Ge9C7 (P3m1)
functional: r2SCAN+rVV10
volume per atom: 13.7 Å3/atom